DFT results

compound & space group & theory & shear modulus G [GPa] & E [GPa] & observed \\
\hline
AgHgZnGaSe4 & No. 82 & r²SCAN+rVV10 & 18 & 50 & - \\
Cs2SnSe2S & C2/m & r²SCAN+rVV10 & 5 & 15 & - \\
LiScTe$_2$ & R$\bar{3}$m, rhombohedral & r²SCAN+rVV10 & 25 & 63 & - \\
Mn$_4$Pt$_5$ & I4/mmm, tetragonal & LDA & 114 & 291 & - \\
Ba2PdH4 & P21/m & r²SCAN+rVV10 & 15 & 39 & - \\
Hf$_3$N$_4$ & R$\bar{3}$m, rhombohedral & r²SCAN+rVV10 & 78 & 210 & - \\
Hf$_2$Ta$_4$C$_5$ & C2, monoclinic & r2SCAN & 178 & 434 & - \\
LiLaPd$_6$B & P4/nmm, tetragonal & r2SCAN & 38 & 104 & - \\
Na12BiNb3O16 & R3m & r2SCAN & 49 & 120 & - \\
La$_4$AlN$_3$ & P6$_3$/mmc, hexagonal & r2SCAN & 36 & 95 & - \\
GeS2 & I213 & r²SCAN+rVV10 & 10 & 24 & GeS2 (amorphous): shear modulus 8.9 GPa, Young's modulus 20 GPa \\
Mn$_5$Fe$_3$As$_4$ & P$\bar{4}$2m, tetragonal & r2SCAN & 52 & 132 & - \\
MnSc$_2$UHfN$_5$ & Cm, monoclinic & r2SCAN & 116 & 291 & - \\
Rb2Pd2S3 & Fmmm & r²SCAN+rVV10 & 13 & 35 & - \\
Hf$_6$Pd$_{16}$Ge$_7$ & Fm$\bar{3}$m, cubic & LDA & 70 & 189 & - \\
Ti$_2$FeCo$_3$ & R$\bar{3}$m, rhombohedral & r2SCAN & 72 & 187 & - \\
LaCdAsO & R$\bar{3}$m, rhombohedral & r2SCAN & 41 & 106 & - \\
BaAl2O4 & P6322 & r²SCAN+rVV10 & 43 & 113 & - \\
Hg$_2$Cd$_3$O$_4$(OH)Cl & C2/m, monoclinic & r²SCAN+rVV10 & 15 & 41 & - \\
PtZn$_3$ & Pm$\bar{3}$m, cubic & r2SCAN & 46 & 124 & - \\
BaSr$_4$Sc$_{10}$Zr$_{10}$Sb$_{10}$S$_5$ & I4/m, tetragonal & r2SCAN & 37 & 95 & - \\
(COS)$_3$(CO$_2$)$_{14}$ & P1, triclinic & r²SCAN+rVV10 & 3 & 9 & - \\
NaNi$_6$In$_{13}$ & I$\bar{4}$m2, tetragonal & r2SCAN & 35 & 93 & - \\
NaNbO$_3$ & Cc, monoclinic & r2SCAN & 20 & 53 & - \\
Cu$_3$FeS$_4$ & I$\bar{4}$2m, tetragonal & r2SCAN & 22 & 61 & - \\
MgFeAl$_2$Cr$_2$O$_8$ & Imm2, orthorhombic & r2SCAN & 85 & 224 & - \\
Co7Ni & Fm-3m & r2SCAN & 95 & 247 & - \\
PbCdTeO$_6$ & P321, trigonal & r2SCAN & 53 & 140 & - \\
WPt$_3$ & Cm, monoclinic & r2SCAN & 125 & 330 & - \\
Ni$_{21}$Sn$_2$B$_6$ & Fm$\bar{3}$m, cubic & r2SCAN & 87 & 232 & - \\
YCr4C4 & P42/nmc & r2SCAN & 73 & 189 & - \\
CsGe$_8$Nb$_{32}$Te$_{32}$ & P4/m, tetragonal & r²SCAN+rVV10 & 12 & 32 & - \\